[r²SCAN+rVV10] 1T-niobium ditelluride (P-3m1, No. 164), (0001) surface: work function = 4.77 eV
[DFT (r2SCAN)] orthorhombic Cr5Si3 (F222, No. 22), (210) surface: work function = 4.46 eV
[DFT (r2SCAN)] orthorhombic AlYB4 (Pbam, No. 55), (211) surface: work function = 3.97 eV
[r²SCAN+rVV10] ZnSn2Sb2 (C2/m), (20-1) surface: work function = 4.70 eV